Calculated properties

[DFT-r2SCAN] La₃SiO₂N₃ in Fmm2 (remark: signs depend on the cell's orientation): ionic contribution to the Pockels coefficient r33 = -4.95 pm/V, ionic contribution to the Pockels coefficient r13 = -2.26 pm/V, ionic contribution to the Pockels coefficient r23 = -2.05 pm/V, ionic contribution to the Pockels coefficient r42 = -1.70 pm/V, ionic contribution to the Pockels coefficient r51 = -1.54 pm/V
[r²SCAN+U+rVV10] MoBr₃ (molybdenum tribromide) in P6₃/mcm: specific heat capacity at constant volume c_V (T = 298 K) = 0.284 kJ/(kg K)
[r²SCAN+rVV10] Cs₃Lu₂Cl₉ in R3̄c, at 300 kelvin: cubic force at classical thermal amplitudes (% of harmonic) = 23, four-phonon percentage of the total scattering rate of heat-carrying phonons = 14, percentage of lattice thermal conductivity from wave-like tunnelling = 27
[DFT-r2SCAN] BaMg₂Al₂N₄ in Cm: ΔE_f = -1.20 eV/atom